Computed values

| Compound | Symmetry | Case | Functional | Remark | First plasmon energy Ep (best-conducting or mean polarisation) [eV] |
|---|---|---|---|---|---|
| FeSi-type SbZr | - | - | r²SCAN+rVV10, for the best-conducting or the mean polarisation | - | 17.34 |
| NbRhSi | #62 | - | r²SCAN, for the best-conducting or the mean polarisation | above a zero of ε1 at 0.17 eV that is too damped to count | 21.96 |
| Cu₂LiSi₂ | #139 | wavelength: 800, thickness: 10 | PBEsol, for the best-conducting or the mean polarisation | above a zero of ε1 at 2.47 eV that is too damped to count | 16.38 |
| CaPdSb | F-43m | - | r²SCAN, for the best-conducting or the mean polarisation | - | 1.76 |
| IrLu₂Rh | #225 | wavelength: 633, thickness: 10 | r²SCAN, for the best-conducting or the mean polarisation | - | 11.95 |
| C₃Nb₄ | #221 | - | r²SCAN, for the best-conducting or the mean polarisation | above a zero of ε1 at 1.64 eV that is too damped to count | 9.94 |
| Ac₂Se₃SnTe₄ | #40 | wavelength: 633, thickness: 10 | r²SCAN+rVV10, for the best-conducting or the mean polarisation | above a zero of ε1 at 2.20 eV that is too damped to count | 13.89 |
| Co₂Si₂Th | #139 | - | r²SCAN+rVV10, for the best-conducting or the mean polarisation | - | 16.70 |
| YAlSi3 | Imma | wavelength: 300, thickness: 10 | PBEsol, for the best-conducting or the mean polarisation | - | 16.16 |
| BaSeTl₂ | #123 | - | r²SCAN+rVV10, for the best-conducting or the mean polarisation | - | 10.88 |
| Al₂GaNi₂Si | #122 | - | r²SCAN, for the best-conducting or the mean polarisation | - | 18.08 |
| Nb₂O₃Ta | #123 | wavelength: 633, thickness: 10 | r²SCAN, for the best-conducting or the mean polarisation | - | 13.20 |
| Al₂CaPt₂ | #129 | - | r²SCAN+rVV10, for the best-conducting or the mean polarisation | above a zero of ε1 at 7.44 eV that is too damped to count | 14.44 |
| double perovskite barium magnesium rhenium oxide | - | - | r²SCAN, for the best-conducting or the mean polarisation | - | 0.91 |
| MgPtGe | F-43m | wavelength: 633, thickness: 10 | PBEsol, for the best-conducting or the mean polarisation | - | 15.87 |
| Ca₂Cu | #62 | - | r²SCAN, for the best-conducting or the mean polarisation | - | 9.07 |
| BaNi₂Te₂ | #139 | - | r²SCAN, for the best-conducting or the mean polarisation | - | 1.24 |
| CaTe₃Y₂ | #164 | - | r²SCAN+rVV10, for the best-conducting or the mean polarisation | - | 1.89 |
| LuMgPd₂ | #123 | - | r²SCAN, for the best-conducting or the mean polarisation | - | 12.49 |
| Cu₂Li₃P₂ | #156 | - | r²SCAN, for the best-conducting or the mean polarisation | above a zero of ε1 at 1.96 eV that is too damped to count | 16.18 |
| S₃Zr₂ | #12 | - | r²SCAN, for the best-conducting or the mean polarisation | - | 20.14 |
| cubic dizirconium carbide | - | - | r²SCAN, for the best-conducting or the mean polarisation | - | 16.48 |
| LiMg₂Pt₃Sb₃ | #156 | - | r²SCAN, for the best-conducting or the mean polarisation | - | 2.45 |
| ThBi2Te | Cmcm | - | r²SCAN, for the best-conducting or the mean polarisation | - | 15.80 |
| GaHgLi₂ | #216 | - | r²SCAN, for the best-conducting or the mean polarisation | - | 2.20 |
| Mg₂S₃Se₂Zr₂ | #164 | - | r²SCAN, for the best-conducting or the mean polarisation | - | 19.09 |
| LuRh | Pm-3m | - | r²SCAN+rVV10, for the best-conducting or the mean polarisation | - | 11.76 |
| BiNa₂Sn | #123 | - | r²SCAN+rVV10, for the best-conducting or the mean polarisation | - | 3.58 |
| MgPdZn₂ | #225 | - | r²SCAN, for the best-conducting or the mean polarisation | - | 12.98 |
| Ta₂W | #139 | - | r²SCAN, for the best-conducting or the mean polarisation | - | 23.48 |
| InSnTe | #156 | wavelength: 300, thickness: 10 | PBEsol, for the best-conducting or the mean polarisation | - | 13.32 |
| CaCuIn₂ | #63 | - | r²SCAN+rVV10, for the best-conducting or the mean polarisation | above a zero of ε1 at 1.29 eV that is too damped to count | 11.92 |